DFT results

- S substituting for O near the interface of amorphous HfO₂ on single-layer MoS₂, within a-HfO₂, 1.4 Å beyond interface 2, first shell of 3 Hf: HSE06+D3(BJ) (remark: one site in one model; this method missed its lab check) Fermi contact coupling of 33S at the atom carrying the most spin, charge state +5 77.1 MHz
- S added to a Si dangling bond backed by two C and one N, near the interface between nitrided SiO₂ and the (112̄0) face of 4H-SiC, Δz = 0.7 Å into 4H-SiC from interface 2: HSE (remark: one site in one model; this method missed its lab check) Fermi contact coupling of 33S at the atom carrying the most spin, charge state 0 17.1 MHz
- SiO2 on Si0.75Ge0.25(001) strained to Si, Si dangling bond (backed by two Si and one Ge, a centre of the Pb family) with added S near the interface, 0.9 Å into the Si0.75Ge0.25 from interface 1: HSE (remark: one site in one model; this method missed its lab check) Fermi contact coupling of 33S at the atom carrying the most spin, charge state 0 3.0 MHz